Computed values

With r2SCAN, we obtain for the Nb3Ag2 (110) surface in I4/mmm, #139 (slab thickness = 4.7 Å) a WF of 4.33 eV. With HSE12s, we obtain for W2Ru5Ir in I4/mmm, #139 a near-Fermi-level density of states (DOS, window half-width ≈ 0.4 eV) of 0.600 states/eV per atom. Calculations on TiNb4C4 in I4/m with PBEsol yield a V/N of 12.0 Å³/atom. With TASK, we obtain for MgC2 (magnesium acetylide) in P4_2/mnm, #136 a theoretical largest energy gap near the Fermi level of 3.161 eV and a theoretical energy of the lowest unoccupied state relative to the highest occupied state of 3.161 eV. With LDA, we obtain for the neutral In vacancy (next to 2 N) in In6NPSb4 in Pmm2, #25 (24-site supercell) a near-Fermi-level density of states (DOS, window half-width ≈ 0.4 eV) of 0.315 states/eV per atom. With r2SCAN, we obtain for the neutral P vacancy (next to 1 P) in InGaP2 in R-3m, #166 (32 atoms per supercell, pure elements as reference) a formation energy E_f of 1.48 eV. With PBEsol, we obtain for a sheet of IrNi3Se8 in P-3m1 (2 layers) a near-Fermi-level density of states (DOS, window half-width ≈ 0.2 eV) of 0.417 states/eV per atom. With r²SCAN+rVV10, we obtain for a neutral Ga-on-Cu antisite defect in Sc2CuGa2 in P4/mbm, #127 (30 atoms per supercell, pure elements as reference) a formation energy E_f of -0.83 eV. Calculations on the Ti3TaC2N2 (11-20) surface in R-3m, #166 (slab thickness = 7.6 Å) with SevenNet-l3i5 (machine-learned potential) yield a surface formation energy of 2.75 J m⁻². Calculations on PtSi2 in Fm-3m with HSEsol yield a near-Fermi-level density of states (DOS, window half-width ≈ 0.4 eV) of 0.225 states/eV per atom. With HISS, we obtain for the Pd2Al (100) surface in I4/mmm, #139 (slab thickness = 13.2 Å) (remark: doubtful: it includes the strain energy of another functional's geometry) a surface formation energy of 1.99 J m⁻². With r2SCAN, we obtain for a neutral Pd-on-Bi antisite defect in Pd6CuBi in P4/mmm, #123 (32-site supercell) an average outward movement of the atoms coordinating the defect site of -0.045 Å and a largest host-atom relaxation distance of 0.063 Å. Calculations on a Rb substitutional on Ba in Ba2LaRuO6 in P-1, #2 (1 out of 6) with PBEsol+DMFT (remark: not the ground state) yield a maximum dynamically screened moment of a d shell in the paramagnetic state of 2.213 Bohr magnetons and a largest equal-time local magnetic moment of any d shell of 2.580 Bohr magnetons. With HSE06, we obtain for the neutral Sr vacancy (site 2 of 2) in Sr4N2BrI in R-3m, #166 (32 atoms per supercell, pure elements as reference) (remark: doubtful: it includes the strain energy of another functional's geometry) a formation energy E_f of 4.28 eV. With OFR2, we obtain for the neutral Se vacancy (next to 1 Mo and 2 V) in Mo3VS6Se2 in Pm, #6 (24-site supercell) (remark: doubtful: the average over energy may be far from the value at the Fermi level itself, and can even change the other way) a near-Fermi-level density of states (DOS, window half-width ≈ 0.4 eV) of 0.221 states/eV per atom. With PBEsol, we obtain for Pd2B in Pnnm, #58 a near-Fermi-level density of states (DOS, window half-width ≈ 0.4 eV) of 0.264 states/eV per atom.